Simulation summary

compound; space group; case; method; calculated band gap [eV]
Ru2IrNi2Al5; P4mm; (110) surface, 4.2 Å film; DFT-PBEsol; 0.0